{"compound": "Br3CsK2", "space_group": "Immm, orthorhombic", "method": "DFT-r2SCAN", "formation enthalpy [eV atom⁻¹]": -2.1}
{"compound": "(1 0 0) stannite-type Cu2GeHgTe4 surface", "system": "film 6.1 angstroms in thickness", "method": "DFT-PBEsol", "electron affinity (EA) [eV]": 4.4}
{"compound": "CaO4Ti2", "space_group": "Cmcm, orthorhombic", "system": "substitutional silver impurity at the calcium site (Ag(Ca)), on 1 of 6 sublattice sites", "method": "DFT-HSE06", "ΔE_sub [eV]": 4.5}
{"compound": "Nb3Se4Te2", "space_group": "P1, triclinic", "method": "r2SCAN+D3(BJ)-ATM", "D(E) averaged from about 0.4 eV below to about 0.4 eV above E_F [states/eV per atom]": 0.730, "NbSe2–NbTe2 mixing energy (R3m endmembers as reference) [meV atom⁻¹]": 7.501}